DFT results

Calculations on BeMg3SeTeS2 in Cm, #8 (+1.6% uniaxial strain along [010], other dimensions held) with mTASK yield a calculated bandgap energy of 5.16 eV.